First-principles data

| formula | case | theory | remark | result |
|---|---|---|---|---|
| polar orthorhombic Hf0.5Zr0.5O2(111) thin film (space group Pca2_1) with rhodium (111) top and bottom electrodes shorted together | 6 cation planes thick, ordered alloy, fcc Rh strained to fit the film, abrupt single-domain model, polarization counted from cubic fluorite, with 1/2 N added for each outermost cation at its top interface | PBEsol on r²SCAN+rVV10 geometries | not checked against measurements | ΔΦBn (mean of top and bottom interfaces, up minus down polarization) -0.20 eV; energy difference between polarization states (up minus down) -0.24 J/m² |
| wurtzite-phase Al0.67Sc0.33N(0001) layer between two tungsten (110) contacts held at the same potential | 8 cation planes thick, ordered alloy with zigzag chains of the rarer cation, bcc W strained to fit the film, abrupt single-domain model, with 1/3 N removed for each outermost cation at its top interface | LDA on r²SCAN+rVV10 geometries | not checked against measurements | ΔΦBn (mean of top and bottom interfaces, up minus down polarization) -0.15 eV; energy difference between polarization states (up minus down) 0.50 J/m² |
| wurtzite-phase Al0.67Sc0.33N(0001) layer between two molybdenum (110) contacts held at the same potential | 8 cation planes thick, ordered alloy with zigzag chains of the rarer cation, bcc Mo strained to fit the film, abrupt single-domain model, with Ta in place of the metal of the electrode's first plane at its top interface | RPBE on r²SCAN+rVV10 geometries | not checked against measurements | ΔΦBn (mean of top and bottom interfaces, up minus down polarization) 0.13 eV; energy difference between polarization states (up minus down) 0.19 J/m² |
| short-circuited Rh/PbTiO3/Rh heterostructure (tetragonal P4mm film, all layers (001)-oriented) | 16 cation layers, TiO2 below, PbO above, fcc Rh lattice-matched to the film, abrupt interfaces, monodomain | RPBE on r²SCAN+rVV10 geometries | not checked against measurements; carriers spilled into the film in r2SCAN+rVV10, so barriers and fields reflect a pinned band edge, not the interface | ΔΦBn (mean of top and bottom interfaces, up minus down polarization) 0.55 eV |
| a shorted capacitor of polar (Pca21) Hf0.5Zr0.5O2 (001) between N-ended TiN(111) electrodes | 8 cation planes thick, ordered alloy, rock-salt TiN strained to fit the film, abrupt single-domain model, polarization counted from cubic fluorite, with 1/2 O added and 1/2 H added for each outermost cation at its top interface | PBEsol on r²SCAN+rVV10 geometries | not checked against measurements; an electrode reconstructed | ΔΦBn (mean of top and bottom interfaces, up minus down polarization) -1.45 eV; energy difference between polarization states (up minus down) 0.35 J/m² |
| polar orthorhombic Hf0.5Zr0.5O2(111) thin film (space group Pca2_1) with iridium (111) top and bottom electrodes shorted together | 6 cation planes thick, ordered alloy, fcc Ir strained to fit the film, abrupt single-domain model, polarization counted from cubic fluorite, with 1/2 N added for each outermost cation at its top interface | r²SCAN+rVV10 | not checked against measurements | ΔΦBn (mean of top and bottom interfaces, up minus down polarization) -0.35 eV; energy difference between polarization states (up minus down) -0.15 J/m²; top-electrode voltage that equalises the energies of the two polarisation states (to first order) 0.25 V |
| (001)-oriented polar orthorhombic Hf0.5Zr0.5O2 (space group Pca2_1) between short-circuited (110)-oriented tungsten electrodes | 8 cation planes thick, ordered alloy, bcc W strained to fit the film, single domain, polarization counted from cubic fluorite, with Si in place of all the outermost cations at its top interface | r²SCAN+rVV10 | not checked against measurements; an interface reacted | ΔΦBn (mean of top and bottom interfaces, up minus down polarization) -0.56 eV |
| (001)-oriented polar orthorhombic ZrO2 (space group Pca2_1) between short-circuited (110)-oriented tungsten electrodes | 8 cation planes thick, bcc W strained to fit the film, abrupt single-domain model, polarization counted from cubic fluorite, with 1/2 O added and 1/2 H added for each outermost cation at its top interface | TASK on r²SCAN+rVV10 geometries | not checked against measurements | ΔΦBn (mean of top and bottom interfaces, up minus down polarization) -0.28 eV |